Computed values

Q: What does PBEsol give for tellurium trioxide (space group R-3c) (at 8 GPa)?
A: The lowest optical phonon at the zone centre (negative if imaginary) is 201.2 cm⁻¹, the mean lattice thermal conductivity at 300 K is 61.51 W/(m K), the lattice thermal conductivity across the c axis at 300 K is 52.41 W/(m K), the lattice thermal conductivity along the c axis at 300 K is 79.73 W/(m K) and the mean lattice thermal conductivity at 300 K with a single isotope of each element is 63.91 W/(m K).

Task: estimate the PBEsol result for TlK2PO4 (space group I-42m).
Answer: lowest optical phonon at the zone centre (negative if imaginary) -69.73 cm⁻¹, mean electronic relative permittivity 3.358, long-wavelength refractive index (mean over directions) 1.833 and birefringence (extraordinary less ordinary index) 0.113

Q: What does PBEsol give for MgBa3O (space group Pm-3m) ((001) in-plane biaxial strain of +1%)?
A: The lowest optical phonon at the zone centre (negative if imaginary) is 27.91 cm⁻¹.

Task: estimate the PBEsol result for Sn2Ge3 (space group R3m) (remark: metallic, and in good metals electrons carry most of the heat; the lattice part leaves out scattering by electrons, so may be too high).
Answer: lowest optical phonon at the zone centre (negative if imaginary) 32.48 cm⁻¹, mean lattice thermal conductivity at 300 K 17.64 W/(m K), lattice thermal conductivity across the c axis at 300 K 19.16 W/(m K) and mean lattice thermal conductivity at 300 K with a single isotope of each element 18.94 W/(m K)

Task: estimate the PBEsol result for wurtzite zinc oxide (space group P63mc) ((10-10) in-plane biaxial strain of -2.4%).
Answer: lowest optical phonon at the zone centre (negative if imaginary) 83.68 cm⁻¹

Task: estimate the PET-MAD-S 1.6 (machine-learned potential) result for Hg3SnMg2Se3Te3 (space group Cm) (at the lattice parameters of Mg2ZnHg3Se3Te3).
Answer: lowest optical phonon at the zone centre (negative if imaginary) 17.87 cm⁻¹

Task: estimate the HSE06 result for MgScTiCSn (space group Pmmm) (+2.25% uniaxial strain along [010]).
Answer: lowest optical phonon at the zone centre (negative if imaginary) 121.3 cm⁻¹

Q: What does HSE06 give for SnPt2Rh (space group P4/mmm) (uniaxial strain ε = +1.2% along [110])?
A: The lowest optical phonon at the zone centre (negative if imaginary) is 106.8 cm⁻¹.

Task: estimate the SevenNet-l3i5 (machine-learned potential) result for Sc3MgO (space group Pmmm) (remark: doubtful: it relaxed to a cell whose proportions differ from the given one's by over 8%).
Answer: lowest optical phonon at the zone centre (negative if imaginary) 106.7 cm⁻¹

Q: What does r2SCAN give for Ga2InN3 (space group P3m1) (at the lattice parameters of InAl2N3)?
A: The lowest optical phonon at the zone centre (negative if imaginary) is 51.96 cm⁻¹.

Q: What does HSE06 give for ScSbSe (space group P4/nmm)?
A: The lowest optical phonon at the zone centre (negative if imaginary) is 48.67 cm⁻¹.

Task: estimate the PBEsol result for SrZn2P2 (space group P-3m1).
Answer: lowest optical phonon at the zone centre (negative if imaginary) 80.93 cm⁻¹, mean lattice thermal conductivity at 300 K 8.814 W/(m K), lattice thermal conductivity across the c axis at 300 K 10.26 W/(m K), lattice thermal conductivity along the c axis at 300 K 5.927 W/(m K) and mean lattice thermal conductivity at 300 K with a single isotope of each element 9.339 W/(m K)

Task: estimate the PET-OMat-S (machine-learned potential) result for isoferroplatinum (Pt3Fe) ((001) in-plane biaxial strain of +0.8%) (remark: not the ground state).
Answer: lowest optical phonon at the zone centre (negative if imaginary) 100.0 cm⁻¹

Q: What does PET-MAD-S 1.6 (machine-learned potential) give for Bi2CaSrLi2 (space group P-3m1)?
A: The lowest optical phonon at the zone centre (negative if imaginary) is 60.74 cm⁻¹.

Q: What does MACE-MPA-0 (machine-learned potential) give for In4SiO8 (space group C2/m)?
A: The lowest optical phonon at the zone centre (negative if imaginary) is -286.2 cm⁻¹.

Task: estimate the PET-MAD-S 1.6+D3(BJ) (machine-learned potential) result for LuHTeSe (space group Pm).
Answer: lowest optical phonon at the zone centre (negative if imaginary) 48.44 cm⁻¹